Crystal; Symmetry; Case; Functional; Result
L12 Pd₃Fe; Pm3̄m; Si_Pd, on 1 of 24 sublattice sites; r2SCAN; maximum local spin moment 3.497 μB
Y₃Si₄; Cmcm; Ge_Si (next to 2 Si), on 1 of 16 sublattice sites; HISS; DOS within ~0.4 eV of E_F 0.270 states/eV per atom